Simulation summary

With phonons alone in r2SCAN, at 300 K, we obtain for Be1 C1 Ti1 (space group P6₃/mmc, no. 194) an electron MFP at room temperature from r²SCAN of 23.0 nm.